First-principles data

1. Ru(0001) fully covered with fcc-site H, surface Ru atom (bonded to 2 H and 9 Ru, and to Si of the adsorbate; level with the adsorbate-free surface's top heavy atom; one of 2 alike) beside intact adsorbed SiH2, surface coverage 0.99 nm⁻²: RPBE ΔSCF on r2SCAN+rVV10 geometries (remark: its lab check passed, but had no case like this; a bond of the surface opens) Ru 3d5/2 binding energy (referenced to the Fermi level, calibrated to one measured line) 279.81 eV, ΔE_B(Ru 3d5/2) relative to the substrate line -0.19 eV